DFT results

TiN: the TiN(001) surface with 1 Cl, 1 O and 1 Ti added, structure e02017 by PBEsol => energy relative to the starting structure -1.41 eV